Computed values

One impact of a neutral 25 eV Ar atom on a-SiO2 with 2.1 OSi(CH3)3 and 2.1 OH per nm² (incident along the normal, aimed at a point 0.1 Å from the highest Si atom, on a line that passes 1.55 Å from H 1.8 Å above the top and 1.67 Å from H 1.9 Å above the top, slab at 0 K, depths below the host's highest atom, negative above it) was studied in r²SCAN molecular dynamics (remark: the total energy wasn't well conserved; one trajectory, not a mean; a learned potential made the glass), where its change in potential energy ΔU at t = 1.2 fs equals 0.00 eV, its change in potential energy ΔU at t = 7.1 fs equals 0.13 eV, its change in potential energy ΔU at t = 13 fs equals 0.95 eV, its change in potential energy ΔU at t = 19 fs equals 3.12 eV, its change in potential energy ΔU at t = 26.7 fs equals 8.96 eV and its change in potential energy ΔU at t = 31.1 fs equals 13.45 eV. The recoil ejection of O from the surface of bare amorphous HfO2 (kick along the outward normal to the O atom, which has 4 O-Hf bonds to the surface and lies 2.20 Å below the highest atom, 1.19 nm² cell at 0 K, one trajectory after a recoil of 11.48 eV) was studied in r²SCAN molecular dynamics (remark: a learned potential made the glass), where its change in potential energy ΔU at t = 48.05 fs equals 9.35 eV, its change in potential energy ΔU at t = 61.43 fs equals 9.70 eV and its change in potential energy ΔU at t = 73.87 fs equals 10.05 eV.